We ran r2SCAN+rVV10 on AgCl8K2Sn (P-1) and found that its mean Bader atomic volume of potassium is 20.9 Å³, its mean Bader atomic volume of silver is 18.2 Å³, its mean Bader atomic volume of tin is 12.5 Å³ and its mean Bader atomic volume of chlorine is 31.7 Å³.

We ran r2SCAN meta-GGA on Al3CoGe2Mg3 (P-62m) and found that its mean Bader atomic volume of magnesium is 6.0 Å³, its mean Bader atomic volume of cobalt is 31.2 Å³, its mean Bader atomic volume of aluminum is 10.9 Å³ and its mean Bader atomic volume of germanium is 34.0 Å³.

When C4H8CuN2O4 (P21/c) is calculated with r2SCAN+rVV10, the mean Bader atomic volume of nitrogen is 12.1 Å³, the mean Bader atomic volume of hydrogen is 4.1 Å³, the mean Bader atomic volume of copper is 10.6 Å³, the mean Bader atomic volume of carbon is 6.1 Å³ and the mean Bader atomic volume of oxygen is 15.1 Å³.

When Br4F2K2Mo (Fmmm) is calculated with r2SCAN+U+rVV10, the mean Bader atomic volume of potassium is 21.5 Å³, the mean Bader atomic volume of molybdenum is 12.5 Å³, the mean Bader atomic volume of bromine is 36.5 Å³ and the mean Bader atomic volume of fluorine is 17.7 Å³.